Nb10CoRh (C2/m), (100)-plane biaxial strain: +3%; PET-OMat-S (machine-learned potential) (remark: without LO-TO splitting); top optical phonon: 235 cm-1
CdZn3Ge2O8 (R-3m); r²SCAN; energy of formation: -1.62 eV/atom
YScGe (P4/nmm); PET-OMat-S (machine-learned potential); lowest optical phonon at the zone centre (negative if imaginary): 94.50 cm⁻¹
MoPbO2 (C2/m); rVV10; energy of formation: -1.27 eV/atom
SnSi3Ge4 (R3m); MVS; calculated band gap: 0.46 eV
Zn6S2Se3Te (P3m1); r²SCAN; volume: 22.6 Å³/atom
Al4Te3S (Cm); r2SCAN+D3(BJ); density: 3.721 g/cm³; mean distance to the nearest neighbour: 2.517 Å; lattice constant a: 18.38 Å; lattice constant b: 3.977 Å; lattice constant c: 6.855 Å; β of the conventional cell: 111.4 °
Ca2Mg3Pd (R-3m); r²SCAN; energy of formation: -0.29 eV/atom
Au2PtIn (I4/mmm); r²SCAN; density of states within about 0.2 eV of the Fermi level: 0.342 states/eV per atom; mean Fermi velocity: 10.04 10⁵ m/s; Drude plasma energy (mean over directions): 7.333 eV; Drude plasma energy (in the basal plane): 7.324 eV; Drude plasma energy (along c): 7.351 eV; resistivity times mean free path, ρλ (mean over directions): 9.522 10⁻¹⁶ Ω m²
LiAgGa2Te4 (I-4), +1.2% uniaxial strain along [110]; HSE; calculated band gap: 1.89 eV
VCu2Zn (P4/mmm); MACE-MPA-0 (machine-learned potential); energy of formation: 0.01 eV/atom
Sn4GeS5 (R-3m); GGA-PBEsol; volume: 22.7 Å³/atom